Calculated properties

Formula  Space group  Case  Method  Remark  Highest Γ-point phonon frequency [cm^-1]
TaWS4  -  freestanding sheet, +4.5% biaxial strain in its plane  PBEsol  without LO-TO splitting  390
tetragonal PdAg3  I4/mmm  +1.5% uniaxial strain along [001]  PBE  without LO-TO splitting  170